crystal	space group	case	method	remark	result
gaseous SnMeCl⁺	-	doublet, cation of: chloro(methyl)tin	ωB97X-D3(BJ)	-	zero-point energy 0.983 eV; lowest harmonic wavenumber 83 cm-1; highest harmonic wavenumber 3239 cm-1
Ru(C6H6) adspecies on the Al termination of RuAl(100)	-	-	r2SCAN+rVV10//rev-vdW-DF2	the same calculation in rev-vdW-DF2 missed its lab check	formation energy (against Ru(s), CH4(g) and H2(g)) 6.51 eV
Zr3Cu4Si4	Immm, no. 71	structure optimized with r2SCAN, axes chosen so that c > b > a	r2SCAN + Boltzmann transport with a constant relaxation time	this method missed its lab check on Hall coefficients for a constant mean free path	ordinary weak-field Hall coefficient at 295 K (negative if electron-like) (field along a) -0.492 ×10⁻¹⁰ m³/C; ordinary weak-field Hall coefficient at 295 K (negative if electron-like) (field along b) 4.07 ×10⁻¹⁰ m³/C; ordinary weak-field Hall coefficient at 295 K (negative if electron-like) (field along c) 7.84 ×10⁻¹⁰ m³/C; ordinary weak-field Hall coefficient at 295 K (negative if electron-like) (averaged over directions) 3.81 ×10⁻¹⁰ m³/C
dissociation of adsorbed WO2I2 into WO2I* and I* on Si-terminated t-WSi2(112) (tetragonal)	-	-	RPBE//rev-vdW-DF2	this method puts whole depositions too far uphill; the surface itself rearranges	reaction energy (each species adsorbed separately) -1.21 eV
hydroxylated α-Al2O3(0001) slab carrying 15.3 bridging OH groups per square nanometer of surface	-	surface O atom (bonded to H and Al, and to Mo of the adsorbate; donating 2 H bonds to O; 0.7 Å above the adsorbate-free surface's top heavy atom) beside intact adsorbed MoOCl4, 0.73 nm⁻² coverage	r2SCAN on r2SCAN+rVV10 geometries	a bond of the surface opens	Bader charge of O (ground state) -1.27 e
non-crystalline In-Zn oxide of metal composition In:Zn = 2:1	-	In atom (bonded to 5 O; 3.94 Å from the defect) at an O vacancy (charge +2; the missing O was bonded to 1 In and 3 Zn; nearest metals Zn at 2.0 Å, Zn at 2.0 Å, Zn at 2.3 Å, In at 2.7 Å and In at 3.3 Å)	DFT (r2SCAN)	not checked against measurements; a learned potential made the glass; without the cell's charged background, about 0.2 eV higher per unit of positive charge; with the core hole its sign may differ	initial-state In 1s binding-energy shift (relative to its element's mean in the defect-free film) 0.32 eV; initial-state In 1s binding-energy shift (relative to the same atom without the defect) 0.30 eV
low-density amorphous structure of InGaZnO4 at 5.24 grams per cubic centimetre	-	O atom (bonded to 2 In and 2 Zn at 2.01 to 2.20 Å), quenched structure 4, no defects	r2SCAN with semicore states	such values missed their lab check; a learned potential made the glass	quadrupole coupling C_Q of ¹⁷O 3.04 MHz
Mo	Im-3m	r2SCAN structure	LAK	-	mean Fermi velocity 9.59 ×10⁵ m/s
α-quartz SiO2	-	F replacing O (FO), lowest-energy structure taken separately for each charge	DD-r2SCAN	not checked against measurements	lowest principal value of the elastic dipole (positive if it expands the crystal) (charge +1, Fermi level at the valence band top) -2.6 eV; middle principal value of the elastic dipole (positive if it expands the crystal) (charge +1, Fermi level at the valence band top) -0.2 eV; highest principal value of the elastic dipole (positive if it expands the crystal) (charge +1, Fermi level at the valence band top) 0.7 eV
a Si dangling bond (backed by two Ge and one O) near the interface of HfO2/SiO2 on Si0.75Ge0.25(001) strained to Si	-	0.4 Å into the Si0.75Ge0.25 from interface 4, the lower (001) face of Si0.75Ge0.25 against SiO2, total charge -1, reaction: Si-H + H in a bond of the channel → bare Si + H2	hybrid DFT (HSE06)	one path at one site in one model; the bonds that change differ from those named; the products have a lower arrangement; this method missed its lab check	reverse barrier 0.67 eV; reaction energy (final less initial state) 0.85 eV
glassy Si3N4	-	reaction Si-N + HF → Si-F + H-N of one molecule with one Si-N bond, lowest among the bonds of this kind examined	r2SCAN on r2SCAN+rVV10 geometries	the same calculation in r2SCAN+rVV10 missed its lab check on reaction energies; a learned potential made the glass; the attacked bond doesn't fully break	reaction energy (from the free gas and the empty glass, negative if favourable) -1.86 eV
Ru(0001), with a quarter layer of O in hcp hollows (2×2)	-	surface Ru atom (bonded to 9 Ru, and to O of the adsorbate; 1.2 Å below the adsorbate-free surface's top heavy atom) beside intact adsorbed O2, coverage 0.99 per nm²	r2SCAN+rVV10	at best metastable, as a reacted form is lower	shortest bond length Ru-Ru 2.58 Å; longest bond length Ru-Ru 2.72 Å; bond length Ru-O (to the adsorbate) 1.97 Å
Si(100)-(2×1), with one H on each dimer atom, after replacing 5.1 H per nm² by Br	-	removal of one surface atom as SiBr(g), 1.18 nm² cell	r2SCAN+rVV10	not checked against measurements; an upper bound	removal energy (at the easiest site found, with any ligands taken from the surface) 6.19 eV
Al6Re	Cmcm, no. 63	Al vacancy (VAl), site of multiplicity 8 and site symmetry m..	r2SCAN + dilute-defect thermodynamics with r2SCAN vibrations	this method missed its lab check on diffusion in compounds	log10 of the equilibrium concentration per lattice site at 400 °C (stoichiometric crystal) -9.6; log10 of the equilibrium concentration per lattice site at 400 °C (0.2 at.% excess Al) -10.7; log10 of the equilibrium concentration per lattice site at 400 °C (0.2 at.% excess Re) -8.2
Cu (111), bare	-	reaction HfCp(NMe2)3 → Hf(C5H5)(NMe2)2* + NMe2* (HfCp(NMe2)3 = (cyclopentadienyl)tris(dimethylamido)hafnium) at a full inhibitor layer of ethanol (bound by EtOH → C2H5O* + ½ H2; 4.7 per nm²), less one molecule per cell,, in-plane cell area 1.48 nm²	optB88-vdW//r2SCAN+rVV10	not checked against measurements; a product has no bond to the surface, and might desorb; includes a rearrangement of the surface; the inhibitors move aside, over an unknown barrier	reaction energy (from the separated reactants to the adsorbed products) -1.13 eV
polar orthorhombic ZrO2 (space group 29) with cation-site Ba at 3.12% and compensating O vacancies on 1.56% of the O sublattice	-	ε_biax = +3%, (111) film, one Zr31BaO63 SQS, monodomain, axes: 1 long, 3 along P (P = 0 in fluorite)	DFT (LDA)	not checked against measurements	piezoelectric constant d33,f of a clamped film (along its normal) 1.96 pm/V
gas-phase DEA reaction SiHCl2I + e⁻ → SiHClI⁻ + Cl	-	-	PBE0-D3(BJ)//ωB97X-D3(BJ)	not checked against measurements	thermochemical threshold energy at 0 K 2.01 eV
one chlorine atom introduced into the amorphous Ti35Si22N43 structure	-	results from individual cells averaged	DFT (r2SCAN)	not checked against measurements; the chain of hops may not join up in DFT; a learned potential made the glass	zero-point correction to the activation energy of permeation (from Cl2 gas) 0.02 eV
Al3Zr	Pm-3m, no. 221	Zr vacancy (VZr)	PBEsol + dilute-defect thermodynamics	not checked against measurements	effective formation energy at low temperature (stoichiometric crystal) 0.67 eV
hydroxyl-covered monoclinic HfO2(-111) with OH densities of 2.3 nm⁻² (terminal) and 2.3 nm⁻² (bridging)	-	surface Hf atom (bonded to 6 O, and to Cl of the adsorbate; 1.6 Å below the adsorbate-free surface's top heavy atom; one of 2 alike) beside the adsorbed product of the step O-H* + TaCl5 → O-TaCl4* + HCl, 0.76 nm⁻² coverage	HSE06 ΔSCF on r2SCAN+rVV10 geometries	its lab check passed, but had no case like this; the product may have lower forms; less sure for a transition metal in a compound	core-level Hf 4f7/2 binding-energy shift (relative to the substrate's own line) 0.25 eV
SiH2I2 + Zn(C2H5)2 → SiH2ICH2CH3 + Zn(C2H5)I (gas-phase ligand exchange)	-	-	ωB97X-D3(BJ)	-	reaction entropy at 298 K and 1 bar 0.7 J/(mol K); zero-point contribution to the reaction enthalpy 3.7 kJ/mol
Co (0001), bare	-	reaction Hf(NMe2)4 → C8H23HfN4* + H* (by C-H scission; Hf(NMe2)4 = tetrakis(dimethylamido)hafnium) at a full inhibitor layer of ethanol (bound by EtOH → C2H5O* + ½ H2; 5.4 per nm²), in-plane cell area 1.47 nm²	r2SCAN+rVV10	an unconfirmed saddle; the inhibitors move aside, over an unknown barrier	reacting C-H distance at the transition state 1.71 Å; reacting H-Co distance at the transition state 1.59 Å; reacting C-Co distance at the transition state 2.29 Å
substitutional vanadium (V on Se) in free-standing 1L 2H-WSe2	-	-	hybrid DFT (HSE06)	-	most stable charge with Fermi level in mid gap 0.00 e; highest stable charge 1 e; lowest stable charge -1 e
freestanding ZrO2 membrane with (-111) faces and 6 cation layers, derived from the monoclinic P21/c polymorph	-	bare, doped with 2 N for O and 1 O vacancy per 44 Å² cell, dopants in the second cation layer	r2SCAN on r2SCAN+rVV10 geometries	not checked against measurements	solution energy (taking up NH3 and giving off H2O) 3.049 eV per N; change on doping in the vacuum-level step (face near the dopants minus far face) 0.29 eV